Computed values

## TaPt (Pmma)
SG4 results
remark: without LO-TO splitting
highest phonon wavenumber at q = 0 (without LO–TO splitting): 183 1/cm

## SrPdP (P-6m2)
r²SCAN results
minimum optical phonon frequency ω_min at the Γ point (imaginary modes negative): 113.9 1/cm

## CuAu-I ordered InGaAs2, under uniaxial strain of +1% in the [001] direction
r²SCAN results
lattice thermal conductivity (κ_xx + κ_yy + κ_zz)/3 at room temperature: 21.35 W/mK
300 K lattice thermal conductivity (LTC) transverse to the c axis: 21.89 W/mK
lattice thermal conductivity in the c direction at room temperature: 20.28 W/mK
isotropic average of the lattice thermal conductivity tensor at room temperature in the absence of isotopic disorder: 21.47 W/mK
experiment: unstrained In0.5Ga0.5As (alloy, F-43m): thermal conductivity 0.05 W/(cm K) (polycrystal, lattice part, minimum of the alloy series)

## Pb3Si4Ge (Pm)
r²SCAN results
density ρ: 6.141 g cm⁻³
mean nearest-neighbor separation: 2.504 angstrom
a: 6.226 angstrom
unit-cell edge length b: 4.080 angstrom
c: 8.586 angstrom
lattice angle β of the conventional cell: 90.04 degrees

## NbNi3Al4 (Pm)
MACE-MPA-0 (machine-learned potential) results
average volume per atom: 13.6 Å3/atom

## HfZrPtSe6 (P3m1), applied [11-20]–[1-100] shear of +2.25%
rVV10 results
minimum optical phonon frequency ω_min at the Γ point (imaginary modes negative): 19.91 1/cm

## LuGaO3 (R-3c)
HSE06 results
calculated bandgap energy: 5.60 eV

## Sr3VPO8 (R3m), at 10 GPa
HSE06+BSE results
binding energy E_bind of the lowest momentum-direct exciton: 1.962 eV
lowest bright exciton energy: 4.366 eV
RI at 589 nm (incl. excitons): 1.917

## LuRu2B2 (I4/mmm)
SevenNet-l3i5 (machine-learned potential) results
remark: doubtful: this method may have relaxed the cell to another structure than the given one
Hill-averaged shear modulus G_H: 80.30 GPa
E_Hill: 211.7 GPa
elastic stiffness constant C11: 265.2 GPa
elastic stiffness constant C12: 175.7 GPa
elastic stiffness constant C13: 139.2 GPa
elastic stiffness constant C33: 309.7 GPa

## SnPAsO6 (P312)
HSE06 results
average volume per atom: 11.6 Å3/atom

## InGaAs2O8 (Immm)
HISS results
polycrystalline longitudinal sound velocity: 7.781 km s⁻¹
transverse acoustic velocity v_T in polycrystalline form: 4.298 km s⁻¹
Θ_D (elastic): 661.4 K

## LaBi2Sb (C2/m)
LDA results
average volume per atom: 29.0 Å3/atom

## InScB2N4 (I-42m)
revTPSS results
heat of formation: -0.37 eV atom⁻¹

## BeCd3Se4 (I-42m)
PBEsol+D3(BJ) results
heat of formation: -0.53 eV atom⁻¹

## BeZnGe2P2As2 (P1)
PBEsol results
remark: doubtful
average high-frequency dielectric constant: 12.94
mean long-wavelength refractive index: 3.596

## Sn3PtS6Se2 (P3m1), -2.4% uniaxial strain along [11-20]
r2SCAN+D3(BJ) results
remark: without LO-TO splitting
highest phonon wavenumber at q = 0 (without LO–TO splitting): 367 1/cm